Computed values

Task: estimate the r2SCAN meta-GGA result for the 119Sn Mössbauer spectrum of FeRh$_4$Zn$_2$Sn intermetallic (space group P4/mmm, tetragonal).
Answer: δ$_{IS}$ (Sn, rel. to CaSnO$_3$ or SnO$_2$) 1.27 mm/s, ΔE$_Q$(Sn) -0.05 mm/s, electric field gradient V$_{zz}$ at Sn 0.54 ×10²¹ V/m² and Sn quadrupolar asymmetry parameter η$_Q$ 0.00

Task: estimate the r2SCAN meta-GGA result for the 119Sn Mössbauer spectrum of tantalum indium tin carbide Ta$_4$InSnC$_2$ (space group P-6m2, hexagonal).
Answer: δ$_{IS}$ (Sn, rel. to CaSnO$_3$ or SnO$_2$) 1.87 mm/s, ΔE$_Q$(Sn) 1.83 mm/s, electric field gradient V$_{zz}$ at Sn -22.0 ×10²¹ V/m² and Sn quadrupolar asymmetry parameter η$_Q$ 0.00

Task: estimate the r2SCAN meta-GGA result for the 119Sn Mössbauer spectrum of ScRhSn intermetallic (space group P-62m, hexagonal).
Answer: δ$_{IS}$ (Sn, rel. to CaSnO$_3$ or SnO$_2$) 1.63 mm/s, ΔE$_Q$(Sn) -1.18 mm/s, electric field gradient V$_{zz}$ at Sn 13.8 ×10²¹ V/m² and Sn quadrupolar asymmetry parameter η$_Q$ 0.43

Task: estimate the r²SCAN+rVV10 result for the 119Sn Mössbauer spectrum of Rb$_2$SnBr$_6$ (rubidium hexabromostannate) (space group I4/m, tetragonal).
Answer: δ$_{IS}$ (Sn, rel. to CaSnO$_3$ or SnO$_2$) 1.03 mm/s, ΔE$_Q$(Sn) -0.03 mm/s, electric field gradient V$_{zz}$ at Sn 0.34 ×10²¹ V/m² and Sn quadrupolar asymmetry parameter η$_Q$ 0.00

Q: What does r2SCAN meta-GGA give for the 119Sn Mössbauer spectrum of Sr3Ag2Sn (space group Cmmm)?
A: The δ$_{IS}$ (Sn, rel. to CaSnO$_3$ or SnO$_2$) is 2.11 mm/s, the ΔE$_Q$(Sn) is -1.00 mm/s, the electric field gradient V$_{zz}$ at Sn is 12.1 ×10²¹ V/m² and the Sn quadrupolar asymmetry parameter η$_Q$ is 0.05.

Task: estimate the r2SCAN meta-GGA result for the 119Sn Mössbauer spectrum of CaScAgSn intermetallic (space group F-43m, cubic).
Answer: δ$_{IS}$ (Sn, rel. to CaSnO$_3$ or SnO$_2$) 1.89 mm/s and ΔE$_Q$(Sn) 0.00 mm/s

Q: What does r2SCAN meta-GGA give for the 119Sn Mössbauer spectrum of scandium magnesium tin carbide Sc$_4$MgSnC$_2$ (space group P-6m2, hexagonal)?
A: The δ$_{IS}$ (Sn, rel. to CaSnO$_3$ or SnO$_2$) is 2.22 mm/s, the ΔE$_Q$(Sn) is 3.04 mm/s, the electric field gradient V$_{zz}$ at Sn is -36.7 ×10²¹ V/m² and the Sn quadrupolar asymmetry parameter η$_Q$ is 0.00.

Task: estimate the r2SCAN meta-GGA result for the 119Sn Mössbauer spectrum of pyrochlore dysprosium stannate.
Answer: δ$_{IS}$ (Sn, rel. to CaSnO$_3$ or SnO$_2$) 0.11 mm/s, ΔE$_Q$(Sn) -0.81 mm/s, electric field gradient V$_{zz}$ at Sn 9.77 ×10²¹ V/m² and Sn quadrupolar asymmetry parameter η$_Q$ 0.00

Q: What does r2SCAN meta-GGA give for the 119Sn Mössbauer spectrum of NaSn(AsO$_4$)(CO$_3$) (space group P2$_1$, monoclinic)?
A: The δ$_{IS}$ (Sn, rel. to CaSnO$_3$ or SnO$_2$) is 0.02 mm/s, the ΔE$_Q$(Sn) is 0.44 mm/s, the electric field gradient V$_{zz}$ at Sn is -4.92 ×10²¹ V/m² and the Sn quadrupolar asymmetry parameter η$_Q$ is 0.74.

Task: estimate the r²SCAN+rVV10 result for the 119Sn Mössbauer spectrum of cesium tin iodide CsSnI$_4$ (space group Cmcm, orthorhombic).
Answer: δ$_{IS}$ (Sn, rel. to CaSnO$_3$ or SnO$_2$) 2.57 mm/s, ΔE$_Q$(Sn) -0.96 mm/s, electric field gradient V$_{zz}$ at Sn 11.5 ×10²¹ V/m² and Sn quadrupolar asymmetry parameter η$_Q$ 0.07

Q: What does r2SCAN meta-GGA give for the 119Sn Mössbauer spectrum of LuRhSn intermetallic (space group P-62m, hexagonal)?
A: The δ$_{IS}$ (Sn, rel. to CaSnO$_3$ or SnO$_2$) is 1.65 mm/s, the ΔE$_Q$(Sn) is -0.93 mm/s, the electric field gradient V$_{zz}$ at Sn is 9.83 ×10²¹ V/m² and the Sn quadrupolar asymmetry parameter η$_Q$ is 0.97.

Q: What does r2SCAN meta-GGA give for the 119Sn Mössbauer spectrum of TiIrSn intermetallic (space group Pnma, orthorhombic)?
A: The δ$_{IS}$ (Sn, rel. to CaSnO$_3$ or SnO$_2$) is 1.56 mm/s, the ΔE$_Q$(Sn) is -0.47 mm/s, the electric field gradient V$_{zz}$ at Sn is 5.50 ×10²¹ V/m² and the Sn quadrupolar asymmetry parameter η$_Q$ is 0.49.

Task: estimate the r2SCAN meta-GGA result for the 119Sn Mössbauer spectrum of LaAuSn (space group P63/mmc).
Answer: δ$_{IS}$ (Sn, rel. to CaSnO$_3$ or SnO$_2$) 1.70 mm/s, ΔE$_Q$(Sn) 0.72 mm/s, electric field gradient V$_{zz}$ at Sn -8.73 ×10²¹ V/m² and Sn quadrupolar asymmetry parameter η$_Q$ 0.00

Q: What does r2SCAN meta-GGA give for the 119Sn Mössbauer spectrum of scandium ruthenium tin carbide Sc$_2$RuSnC (space group P4/mmm, tetragonal)?
A: The δ$_{IS}$ (Sn, rel. to CaSnO$_3$ or SnO$_2$) is 1.85 mm/s, the ΔE$_Q$(Sn) is 1.24 mm/s, the electric field gradient V$_{zz}$ at Sn is -15.0 ×10²¹ V/m² and the Sn quadrupolar asymmetry parameter η$_Q$ is 0.00.

Task: estimate the r2SCAN meta-GGA result for the 119Sn Mössbauer spectrum of Ba3Pd4Sn2 (space group C2/m).
Answer: δ$_{IS}$ (Sn, rel. to CaSnO$_3$ or SnO$_2$) 1.89 mm/s, ΔE$_Q$(Sn) -0.57 mm/s, electric field gradient V$_{zz}$ at Sn 6.04 ×10²¹ V/m² and Sn quadrupolar asymmetry parameter η$_Q$ 0.93

Q: What does r2SCAN meta-GGA give for the 119Sn Mössbauer spectrum of Mg$_8$Ag$_2$Sn intermetallic (space group Imm2, orthorhombic)?
A: The δ$_{IS}$ (Sn, rel. to CaSnO$_3$ or SnO$_2$) is 2.00 mm/s, the ΔE$_Q$(Sn) is -0.27 mm/s, the electric field gradient V$_{zz}$ at Sn is 3.09 ×10²¹ V/m² and the Sn quadrupolar asymmetry parameter η$_Q$ is 0.50.

Task: estimate the r2SCAN meta-GGA result for the 119Sn Mössbauer spectrum of BaMgAgSn2 (space group I-4m2).
Answer: δ$_{IS}$ (Sn, rel. to CaSnO$_3$ or SnO$_2$) 1.94 mm/s, ΔE$_Q$(Sn) 1.05 mm/s, electric field gradient V$_{zz}$ at Sn -11.2 ×10²¹ V/m² and Sn quadrupolar asymmetry parameter η$_Q$ 0.90

Q: What does r2SCAN meta-GGA give for the 119Sn Mössbauer spectrum of Pd$_5$AlSn intermetallic (space group P4/mmm, tetragonal)?
A: The δ$_{IS}$ (Sn, rel. to CaSnO$_3$ or SnO$_2$) is 1.68 mm/s, the ΔE$_Q$(Sn) is 0.74 mm/s, the electric field gradient V$_{zz}$ at Sn is -8.98 ×10²¹ V/m² and the Sn quadrupolar asymmetry parameter η$_Q$ is 0.00.

Q: What does r2SCAN meta-GGA give for the 119Sn Mössbauer spectrum of K$_4$Mg$_2$PbSn intermetallic (space group Amm2, orthorhombic)?
A: The δ$_{IS}$ (Sn, rel. to CaSnO$_3$ or SnO$_2$) is 2.07 mm/s, the ΔE$_Q$(Sn) is -0.20 mm/s, the electric field gradient V$_{zz}$ at Sn is 2.24 ×10²¹ V/m² and the Sn quadrupolar asymmetry parameter η$_Q$ is 0.64.

Q: What does r2SCAN meta-GGA give for the 119Sn Mössbauer spectrum of BaSn(AsO$_4$)$_2$ (space group P-3, trigonal)?
A: The δ$_{IS}$ (Sn, rel. to CaSnO$_3$ or SnO$_2$) is -0.07 mm/s, the ΔE$_Q$(Sn) is 0.31 mm/s, the electric field gradient V$_{zz}$ at Sn is -3.77 ×10²¹ V/m² and the Sn quadrupolar asymmetry parameter η$_Q$ is 0.00.

Task: estimate the r2SCAN meta-GGA result for the 119Sn Mössbauer spectrum of Ca$_2$Pt$_2$Sn intermetallic (space group C2/c, monoclinic).
Answer: δ$_{IS}$ (Sn, rel. to CaSnO$_3$ or SnO$_2$) 1.70 mm/s, ΔE$_Q$(Sn) 0.41 mm/s, electric field gradient V$_{zz}$ at Sn -4.84 ×10²¹ V/m² and Sn quadrupolar asymmetry parameter η$_Q$ 0.31

Task: estimate the r2SCAN meta-GGA result for the 119Sn Mössbauer spectrum of LaMg$_2$InSn intermetallic (space group Cmcm, orthorhombic).
Answer: δ$_{IS}$ (Sn, rel. to CaSnO$_3$ or SnO$_2$) 2.00 mm/s, ΔE$_Q$(Sn) -1.52 mm/s, electric field gradient V$_{zz}$ at Sn 17.9 ×10²¹ V/m² and Sn quadrupolar asymmetry parameter η$_Q$ 0.40

Q: What does r2SCAN meta-GGA give for the 119Sn Mössbauer spectrum of TiCuZnSn intermetallic (space group Pmmm, orthorhombic)?
A: The δ$_{IS}$ (Sn, rel. to CaSnO$_3$ or SnO$_2$) is 1.69 mm/s, the ΔE$_Q$(Sn) is -1.48 mm/s, the electric field gradient V$_{zz}$ at Sn is 17.7 ×10²¹ V/m² and the Sn quadrupolar asymmetry parameter η$_Q$ is 0.19.

Q: What does r2SCAN meta-GGA give for the 119Sn Mössbauer spectrum of Sr5In5Sn (space group P-6m2)?
A: The δ$_{IS}$ (Sn, rel. to CaSnO$_3$ or SnO$_2$) is 2.00 mm/s.

Task: estimate the r2SCAN meta-GGA result for the 119Sn Mössbauer spectrum of Ag$_5$InSn$_2$ intermetallic (space group I4/mmm, tetragonal).
Answer: δ$_{IS}$ (Sn, rel. to CaSnO$_3$ or SnO$_2$) 2.31 mm/s, ΔE$_Q$(Sn) 0.14 mm/s, electric field gradient V$_{zz}$ at Sn -1.54 ×10²¹ V/m² and Sn quadrupolar asymmetry parameter η$_Q$ 0.94

Q: What does r2SCAN meta-GGA give for the 119Sn Mössbauer spectrum of LuNi$_5$Sn intermetallic (space group Pnma, orthorhombic)?
A: The δ$_{IS}$ (Sn, rel. to CaSnO$_3$ or SnO$_2$) is 1.41 mm/s, the ΔE$_Q$(Sn) is 0.67 mm/s, the electric field gradient V$_{zz}$ at Sn is -7.24 ×10²¹ V/m² and the Sn quadrupolar asymmetry parameter η$_Q$ is 0.88.

Task: estimate the r²SCAN+rVV10 result for the 119Sn Mössbauer spectrum of potassium magnesium tin chloride K$_2$MgSnCl$_6$ (space group P2$_1$/c, monoclinic).
Answer: δ$_{IS}$ (Sn, rel. to CaSnO$_3$ or SnO$_2$) 4.40 mm/s, ΔE$_Q$(Sn) 0.08 mm/s, electric field gradient V$_{zz}$ at Sn -0.92 ×10²¹ V/m² and Sn quadrupolar asymmetry parameter η$_Q$ 0.83

Q: What does r2SCAN meta-GGA give for the 119Sn Mössbauer spectrum of lithium cadmium tin sulfide Li$_2$CdSnS$_4$ (space group Pmn2$_1$, orthorhombic)?
A: The δ$_{IS}$ (Sn, rel. to CaSnO$_3$ or SnO$_2$) is 1.27 mm/s, the ΔE$_Q$(Sn) is 0.04 mm/s, the electric field gradient V$_{zz}$ at Sn is -0.47 ×10²¹ V/m² and the Sn quadrupolar asymmetry parameter η$_Q$ is 0.61.

Task: estimate the r2SCAN meta-GGA result for the 119Sn Mössbauer spectrum of Mg$_2$PdSn intermetallic (space group P6$_3$/mmc, hexagonal).
Answer: δ$_{IS}$ (Sn, rel. to CaSnO$_3$ or SnO$_2$) 1.78 mm/s, ΔE$_Q$(Sn) -1.93 mm/s, electric field gradient V$_{zz}$ at Sn 23.3 ×10²¹ V/m² and Sn quadrupolar asymmetry parameter η$_Q$ 0.00

Q: What does r²SCAN+rVV10 give for the 119Sn Mössbauer spectrum of rubidium lanthanum tin selenide RbLaSnSe$_3$ (space group P2$_1$/m, monoclinic)?
A: The δ$_{IS}$ (Sn, rel. to CaSnO$_3$ or SnO$_2$) is 2.86 mm/s, the ΔE$_Q$(Sn) is 0.95 mm/s, the electric field gradient V$_{zz}$ at Sn is -11.4 ×10²¹ V/m² and the Sn quadrupolar asymmetry parameter η$_Q$ is 0.11.

Q: What does r2SCAN meta-GGA give for the 119Sn Mössbauer spectrum of cesium scandium tin fluoride CsScSn$_2$F$_8$ (space group P-1, triclinic)?
A: The δ$_{IS}$ (Sn, rel. to CaSnO$_3$ or SnO$_2$) is 3.30 mm/s, the ΔE$_Q$(Sn) is 2.11 mm/s, the electric field gradient V$_{zz}$ at Sn is -25.2 ×10²¹ V/m² and the Sn quadrupolar asymmetry parameter η$_Q$ is 0.23.

Task: estimate the r2SCAN meta-GGA result for the 119Sn Mössbauer spectrum of La2Mg16Sn (space group R3m).
Answer: δ$_{IS}$ (Sn, rel. to CaSnO$_3$ or SnO$_2$) 2.10 mm/s, ΔE$_Q$(Sn) 1.00 mm/s, electric field gradient V$_{zz}$ at Sn -12.0 ×10²¹ V/m² and Sn quadrupolar asymmetry parameter η$_Q$ 0.00